compound  symmetry  system  functional  remark  electron effective mass [mₑ]
AlB3N4  P-6m2, #187  -  PBE+D3(BJ)  -  0.87
cubic barium calcium tungstate  -  +1.6% biaxial (001) strain at constant perpendicular cell length  PBEsol  doubtful  0.82
Mo2Se3Te  P3m1  -  LDA  -  0.62
tungsten dichloride dioxide  Pmc2_1, #26  -  rev-vdW-DF2  doubtful  0.65
ordered W0.5Mo0.5Se2  P-3m1, #164  at 6 GPa  TPSS  -  0.44
Ga5AlN6  P31m  -  SCAN  -  0.21
CsLuS2O8  C2/m, #12  +1% (100) biaxial strain  PBE  -  0.54
SnSSe  C2/m, #12  ε_[010] = +1%, uniaxial  PBE+D3(BJ)  -  0.34
Se3Cl2  P21/c  -1.2% uniaxial strain along [100]  r2SCAN+D3(BJ)  -  0.86
Tl2YAuCl6  Fm-3m  -  PBE  -  0.49
RbLiTa2O6  Fm-3m  on the lattice of CsLiTa2O6  LDA  -  0.40
PbAl2S4  Cccm, #66  +2% biaxial (001) strain at constant perpendicular cell length  LDA  -  0.54